Simulation summary

According to r²SCAN, BaPd in Pm-3m has a formation enthalpy of -0.5 eV per atom.
At the r²SCAN+D4 level, trigonal TiTeS in P3m1, #156 shows a formation enthalpy of -1.2 eV per atom.
At the r²SCAN level, LaErAl4 in F-43m shows a formation enthalpy of -0.5 eV per atom.
At the r²SCAN level, tetragonal TmCuSb₂ in P4/nmm, #129 shows a formation enthalpy of -0.6 eV per atom.
According to GGA-PBEsol, hexagonal AcAlSi in P6̄m2, #187 has a formation enthalpy of -0.6 eV per atom.
According to r²SCAN, LaRh3B2 in P6/mmm has a formation enthalpy of -0.7 eV per atom.
At the GGA-PBE level, orthorhombic AcOs in Cmcm, #63 shows a formation enthalpy of 0.0 eV per atom.
At the r²SCAN+rVV10 level, orthorhombic PbThI₆ in Amm2, #38 shows a formation enthalpy of -1.1 eV per atom.
At the GGA-PBE level, monoclinic MgPt₈Ag in C2/m, #12 shows a formation enthalpy of -0.3 eV per atom.
At the r²SCAN+rVV10 level, cubic K₂TiTeO₆ in Fm3̄m, #225 shows a formation enthalpy of -2.2 eV per atom.
According to r²SCAN+rVV10, rhombohedral TlPd₂Te₃ in R3̄m, #166 has a formation enthalpy of -0.4 eV per atom.
At the r²SCAN level, MoCoNi2 in I4/mmm shows a formation enthalpy of 0.1 eV per atom.
According to r²SCAN, Mg2P3Cl in C2/c has a formation enthalpy of -0.9 eV per atom.
At the r²SCAN level, orthorhombic HfPd₂Au in Pmmn, #59 shows a formation enthalpy of -0.7 eV per atom.
At the r²SCAN level, trigonal NaSrErF₆ in P3, #143 shows a formation enthalpy of -4.1 eV per atom.
According to r²SCAN, La2RhGa in Amm2 has a formation enthalpy of -0.7 eV per atom.